Simulation summary

r²SCAN+U predicts that Sr(VO)2(PO4)2 in Fdd2 (T = 300 K) has a 50% thermal conductivity accumulation frequency of 67 cm^-1 and a 90% thermal conductivity accumulation frequency of 217 cm^-1. r²SCAN+rVV10 gives Ba2SeS in R-3m (T = 300 K) a 50% thermal conductivity accumulation frequency of 51 cm^-1 and a 90% thermal conductivity accumulation frequency of 93 cm^-1. r²SCAN gives SrMoN3 in P1 (T = 600 K) a 50% thermal conductivity accumulation frequency of 62 cm^-1 and a 90% thermal conductivity accumulation frequency of 184 cm^-1. r²SCAN gives ZnScAlS4 in Imma (T = 300 K) a 50% thermal conductivity accumulation frequency of 50 cm^-1 and a 90% thermal conductivity accumulation frequency of 143 cm^-1. r²SCAN+rVV10 predicts that Cd5SeS4 in R3m (T = 300 K) has a 50% thermal conductivity accumulation frequency of 33 cm^-1 and a 90% thermal conductivity accumulation frequency of 72 cm^-1. r²SCAN gives Ga2S3 in Imm2 (T = 600 K) a 50% thermal conductivity accumulation frequency of 54 cm^-1 and a 90% thermal conductivity accumulation frequency of 120 cm^-1. r²SCAN+rVV10 gives MgTe in R3m (T = 300 K) a 50% thermal conductivity accumulation frequency of 35 cm^-1 and a 90% thermal conductivity accumulation frequency of 78 cm^-1. r²SCAN predicts that NaYS2 in R-3m (at 300 K) has a 50% thermal conductivity accumulation frequency of 84 cm^-1 and a 90% thermal conductivity accumulation frequency of 159 cm^-1.